Formula & Space group & System & Method & Remark & E_surf [J/m2] \\
\hline
(110) Ba1 Cd24 Mg7 Te32 surface & No. 42 & - & r2SCAN meta-GGA & - & 0.6 \\
W5Si3 & I4/mcm & (110) surface & r2SCAN+rVV10 & - & 2.7 \\
YIn7Si8O28 & C2 & (111) surface & r2SCAN meta-GGA & - & 1.1 \\
Sr3CdS4 & P-43m & (100) surface & r2SCAN meta-GGA & - & 0.6 \\
(321) A15 V₃As surface & - & - & r2SCAN meta-GGA & - & 2.4 \\
(110) Ba1 Cu2 O2 surface & No. 141 & - & r2SCAN meta-GGA & - & 0.8 \\
La5CuBi3 & P63/mcm & (10-12) surface & DFT (PBEsol) & - & 0.9 \\
zirconium dialuminide (ZrAl₂) & No. 227 & (331) facet & r2SCAN meta-GGA & - & 1.9 \\
(001) Co2 In1 Zr2 surface & No. 127 & - & r2SCAN meta-GGA & - & 1.8 \\
Th5Rh2 & C2/c & (11-1) surface & r2SCAN meta-GGA & - & 1.2 \\
(101̄) C1 N2 Zr6 surface & No. 12 & - & r2SCAN meta-GGA & - & 1.8 \\
(101̄0) Bi2 K1 Na1 O12 Ti4 surface & No. 146 & - & r2SCAN meta-GGA & - & 1.0 \\
(0001) Bi2 Sn1 Te4 surface & No. 166 & - & r2SCAN+rVV10 & - & 0.1 \\
(112̄1) Mg1 Te5 Zn4 surface & No. 156 & - & r2SCAN meta-GGA & - & 0.3 \\
Ba3Ga4O9 & P-1 & (101) surface & r2SCAN meta-GGA & - & 0.8 \\
(001) Cu3 Sn1 surface & No. 63 & - & r2SCAN meta-GGA & - & 1.0 \\
(011̄1) Ba2 S6 Ti1 V1 surface & No. 164 & - & r2SCAN meta-GGA & - & 0.3 \\
(130) Ge2 S1 Te2 surface & No. 36 & - & r2SCAN+rVV10 & - & 0.3 \\
(101̄2) Al2 Li1 Mg1 Pt2 surface & No. 164 & - & r2SCAN meta-GGA & - & 1.3 \\
MgNi3B2 & P6422 & (11-20) surface, no spin & r2SCAN meta-GGA & - & 2.4 \\
(011) Cs1 I5 surface & No. 63 & - & r2SCAN+rVV10 & - & 0.2 \\
(013) Li1 O4 Ti1 V1 surface & No. 74 & - & r2SCAN+U+rVV10 & may be polar & 1.4 \\
(031) Hg1 Pb5 Th2 surface & No. 55 & - & r2SCAN meta-GGA & - & 0.6 \\
strontium orthogermanate (Sr₂GeO₄) & No. 139 & (001) facet & r2SCAN meta-GGA & - & 0.7 \\
(010) Fe4 Ge4 U3 surface & No. 71 & - & r2SCAN meta-GGA & - & 1.7 \\
(110) Al4 Co1 Cu3 surface & No. 123 & - & r2SCAN meta-GGA & - & 1.3 \\
(110) Al1 Cu2 Se3 surface & No. 9 & - & r2SCAN meta-GGA & - & 0.5 \\
(011) Ba2 Ga1 Pr1 S5 surface & No. 69 & - & r2SCAN meta-GGA & - & 0.5 \\
(110) Au1 Li2 Sb1 surface & No. 216 & - & r2SCAN+rVV10 & - & 0.6 \\
(105) Nd2 O4 Pt1 surface & No. 139 & - & r2SCAN meta-GGA & - & 0.9 \\
(111) Ba8 Be1 O24 Zn15 surface & No. 42 & - & r2SCAN meta-GGA & - & 0.9 \\
(011̄8) Cu1 In2 Na2 surface & No. 166 & - & r2SCAN meta-GGA & - & 0.3 \\